Computed values

Crystal & System & Theory & Remark & Result \\
\hline
amorphous 3:2:1 indium-gallium-zinc oxide & O atom (bonded to 1 In and 2 Ga; 3.97 Å from the defect) at interstitial H (charge +1; as a hydroxyl; nearest metals Ga at 2.5 Å, In at 2.7 Å, Zn at 2.8 Å, Ga at 3.1 Å and In at 3.1 Å) & r2SCAN & not checked against measurements; a learned potential made the glass; includes a lasting rearrangement of the glass; without the cell's charged background, about 0.2 eV higher per unit of positive charge; with the core hole its sign may differ & initial-state O 1s binding energy relative to the average for oxygen in the defect-free film 0.17 eV; initial-state ΔBE(O 1s) vs. the same atom without the defect 0.21 eV \\
amorphous In-Zn-O with In:Zn = 1:3 & O atom (bonded to 2 In and 2 Zn; 2.63 Å from the defect) at an O vacancy (charge 0; the missing O was bonded to 1 In and 3 Zn; nearest metals Zn at 1.5 Å, Zn at 1.5 Å, In at 2.1 Å, Zn at 2.5 Å and Zn at 3.0 Å) & r2SCAN & not checked against measurements; a learned potential made the glass; it may ionize in a larger cell; with the core hole its sign may differ & initial-state O 1s binding energy relative to the average for oxygen in the defect-free film -0.01 eV; initial-state ΔBE(O 1s) vs. the same atom without the defect 0.15 eV \\
amorphous Ga-Zn-O with Ga:Zn = 1:5 & O atom (bonded to 4 Zn; 2.86 Å from the defect) at interstitial H (charge -1; as H on metal; nearest metals Zn at 1.6 Å, Zn at 1.7 Å, Zn at 2.8 Å, Zn at 3.1 Å and Zn at 3.2 Å) & r2SCAN & not checked against measurements; a learned potential made the glass; usually not the lowest form at this charge; includes a lasting rearrangement of the glass; without the cell's charged background, about 0.2 eV higher per unit of positive charge; with the core hole its sign may differ & initial-state O 1s binding energy relative to the average for oxygen in the defect-free film 0.15 eV; initial-state ΔBE(O 1s) vs. the same atom without the defect -0.04 eV \\
amorphous In-Ga oxide (In:Ga = 1:1) & O atom (bonded to 1 In and 2 Ga; 2.48 Å from the defect) at an O vacancy holding one H (charge -1; as H on metal; the missing O was bonded to 2 In and 1 Ga; nearest metals Ga at 1.5 Å, In at 1.8 Å, In at 2.3 Å, Ga at 3.0 Å and Ga at 3.3 Å) & r2SCAN & not checked against measurements; a learned potential made the glass; it may ionize in a larger cell; metals trap two of the electrons, and in HSE06 such forms are almost never as stable as charge +1; without the cell's charged background, about 0.2 eV higher per unit of positive charge; with the core hole its sign may differ & initial-state O 1s binding energy relative to the average for oxygen in the defect-free film 0.20 eV; initial-state ΔBE(O 1s) vs. the same atom without the defect -0.29 eV \\
amorphous In-Ga oxide (In:Ga = 1:5) & O atom (bonded to 1 In and 2 Ga; 3.36 Å from the defect) at interstitial H (charge -1; as H on metal; nearest metals Ga at 1.5 Å, Ga at 3.0 Å, Ga at 3.0 Å, Ga at 3.2 Å and Ga at 3.3 Å) & r2SCAN & not checked against measurements; a learned potential made the glass; usually not the lowest form at this charge; without the cell's charged background, about 0.2 eV higher per unit of positive charge; with the core hole its sign may differ & initial-state O 1s binding energy relative to the average for oxygen in the defect-free film 0.21 eV; initial-state ΔBE(O 1s) vs. the same atom without the defect -0.03 eV \\
amorphous 2:1:1 indium-gallium-zinc oxide & O atom (bonded to 2 In and 1 Zn; 2.79 Å from the defect) at an O vacancy holding one H (charge -1; as H on metal; the missing O was bonded to 1 In, 1 Ga and 1 Zn; nearest metals Ga at 1.5 Å, In at 1.9 Å, Zn at 2.4 Å, Ga at 3.4 Å and Ga at 3.6 Å) & r2SCAN & not checked against measurements; a learned potential made the glass; it may ionize in a larger cell; metals trap two of the electrons, and in HSE06 such forms are almost never as stable as charge +1; without the cell's charged background, about 0.2 eV higher per unit of positive charge; with the core hole its sign may differ & initial-state O 1s binding energy relative to the average for oxygen in the defect-free film -0.33 eV; initial-state ΔBE(O 1s) vs. the same atom without the defect 0.01 eV \\
amorphous In-Ga-O with In:Ga = 1:2 & O atom (bonded to 1 In and 2 Ga; 3.88 Å from the defect) (the higher in shift of 2 such) at an O vacancy holding two H (charge +2; as one H on metal and a hydroxyl; the missing O was bonded to 2 Ga; nearest metals Ga at 1.8 Å, Ga at 2.0 Å, Ga at 2.7 Å, In at 3.3 Å and In at 3.5 Å) & r2SCAN & not checked against measurements; a learned potential made the glass; without the cell's charged background, about 0.2 eV higher per unit of positive charge; with the core hole its sign may differ & initial-state O 1s binding energy relative to the average for oxygen in the defect-free film 0.30 eV; initial-state ΔBE(O 1s) vs. the same atom without the defect -0.04 eV \\
amorphous In-Zn oxide (In:Zn = 2:1) & O atom (bonded to 3 In; 3.44 Å from the defect) at interstitial H (charge -1; as H on metal; nearest metals Zn at 1.6 Å, Zn at 1.8 Å, Zn at 2.9 Å, In at 2.9 Å and In at 3.1 Å) & r2SCAN & not checked against measurements; a learned potential made the glass; usually not the lowest form at this charge; without the cell's charged background, about 0.2 eV higher per unit of positive charge; with the core hole its sign may differ & initial-state O 1s binding energy relative to the average for oxygen in the defect-free film -0.21 eV; initial-state ΔBE(O 1s) vs. the same atom without the defect 0.04 eV \\
amorphous 2:1:2 indium-gallium-zinc oxide & O atom (bonded to 2 In and 2 Zn; 2.57 Å from the defect) at interstitial H (charge +1; as a hydroxyl; nearest metals Zn at 2.4 Å, In at 2.7 Å, In at 2.7 Å, In at 2.8 Å and Zn at 2.9 Å) & r2SCAN & not checked against measurements; a learned potential made the glass; without the cell's charged background, about 0.2 eV higher per unit of positive charge; with the core hole its sign may differ & initial-state O 1s binding energy relative to the average for oxygen in the defect-free film -0.29 eV; initial-state ΔBE(O 1s) vs. the same atom without the defect -0.19 eV \\
amorphous In-Ga-Zn oxide (In:Ga:Zn = 1:3:6) & O atom (bonded to 2 Ga and 1 Zn; 2.75 Å from the defect) at an O vacancy (charge 0; the missing O was bonded to 1 In, 1 Ga and 2 Zn; nearest metals In at 1.6 Å, Ga at 1.9 Å, Zn at 2.1 Å, Zn at 2.1 Å and Zn at 3.5 Å) & r2SCAN & not checked against measurements; a learned potential made the glass; with the core hole its sign may differ & initial-state O 1s binding energy relative to the average for oxygen in the defect-free film 0.11 eV; initial-state ΔBE(O 1s) vs. the same atom without the defect 0.04 eV \\
amorphous Ga-Zn-O with Ga:Zn = 5:1 & O atom (bonded to 2 Ga and 2 Zn; 2.89 Å from the defect) at interstitial H (charge -1; as H on metal; nearest metals Ga at 1.5 Å, Zn at 2.2 Å, Ga at 2.7 Å, Ga at 3.0 Å and Ga at 3.3 Å) & r2SCAN & not checked against measurements; a learned potential made the glass; usually not the lowest form at this charge; includes a lasting rearrangement of the glass; without the cell's charged background, about 0.2 eV higher per unit of positive charge; with the core hole its sign may differ & initial-state O 1s binding energy relative to the average for oxygen in the defect-free film -0.27 eV; initial-state ΔBE(O 1s) vs. the same atom without the defect 0.19 eV \\
amorphous 4:2:3 indium-gallium-zinc oxide & O vacancy holding one H (charge -1; with two electrons trapped on metals) & r2SCAN & not checked against measurements; a learned potential made the glass; without the cell's charged background, about 0.2 eV higher per unit of positive charge; with the core hole its sign may differ; most sites may ionize in a larger cell; some sites include a lasting rearrangement of the glass; most sites are probably less stable than at charge +1 & initial-state O 1s core-electron binding energy shift (ΔCEBE) from the same atoms in the defect-free host, averaged over O within 4 Å of the defect, mean of 23 sites sampled -0.05 eV; ΔBE(O 1s) (initial state, with defect minus without for the same atoms, mean over O at r ≤ 4 Å from the defect, min over 23 sites) -0.15 eV; initial-state ΔE$_B$(O 1s) (mean for the defect's O neighbors within 4 Å, referenced to the same atoms in the defect-free cell, highest of 23 sites) 0.13 eV \\
amorphous Ga-Zn-O with Ga:Zn = 1:1 & O atom (neighbours Ga at 1.83 Å (which has 4 O), Zn at 1.97 Å (4 O), Zn at 2.07 Å (4 O), Zn at 2.31 Å (4 O)), defect-free, quenched sample 3 & r2SCAN & not checked against measurements; a learned potential made the glass & initial-state O 1s binding energy relative to the average for oxygen in the defect-free film -0.08 eV \\
amorphous Ga-Zn oxide (Ga:Zn = 1:2) & O atom (bonded to 4 Zn; 3.25 Å from the defect) at an O vacancy (charge 0; the missing O was bonded to 4 Zn; nearest metals Zn at 1.7 Å, Zn at 1.8 Å, Zn at 2.0 Å, Zn at 3.1 Å and Zn at 3.3 Å) & r2SCAN & not checked against measurements; a learned potential made the glass; with the core hole its sign may differ & initial-state O 1s binding energy relative to the average for oxygen in the defect-free film -0.15 eV; initial-state ΔBE(O 1s) vs. the same atom without the defect 0.01 eV \\
amorphous 1:3:2 indium-gallium-zinc oxide & O atom (bonded to 1 In, 1 Ga and 2 Zn; 3.86 Å from the defect) at interstitial H (charge +1; as a hydroxyl; nearest metals Ga at 2.3 Å, Zn at 2.4 Å, Zn at 2.5 Å, Zn at 2.7 Å and Ga at 2.9 Å) & r2SCAN & not checked against measurements; a learned potential made the glass; includes a lasting rearrangement of the glass; without the cell's charged background, about 0.2 eV higher per unit of positive charge; with the core hole its sign may differ & initial-state O 1s binding energy relative to the average for oxygen in the defect-free film 0.03 eV; initial-state ΔBE(O 1s) vs. the same atom without the defect 0.02 eV \\
amorphous Ga-Zn-O with Ga:Zn = 2:1 & O atom (bonded to 1 Ga and 2 Zn; 3.81 Å from the defect) at an O vacancy (charge 0; the missing O was bonded to 2 Ga and 2 Zn; nearest metals Ga at 1.6 Å, Ga at 1.8 Å, Zn at 2.5 Å, Zn at 2.6 Å and Zn at 2.8 Å) & r2SCAN & not checked against measurements; a learned potential made the glass; with the core hole its sign may differ & initial-state O 1s binding energy relative to the average for oxygen in the defect-free film -0.19 eV; initial-state ΔBE(O 1s) vs. the same atom without the defect 0.15 eV \\